Task: estimate the r²SCAN+rVV10 result for ScSbO4 (Cmmm).
Answer: formation energy -2.6 eV atom⁻¹

Q: What does DFT-r2SCAN give for Y3HfN4 (R-3m, No. 166)?
A: The formation energy is -2.0 eV atom⁻¹.

Task: estimate the DFT-HSE06 result for PrSc11Al12N24 (Pm, No. 6).
Answer: formation energy -1.6 eV atom⁻¹

Task: estimate the DFT-r2SCAN result for Ti4CuN2 (Cmcm, No. 63).
Answer: formation energy -1.3 eV atom⁻¹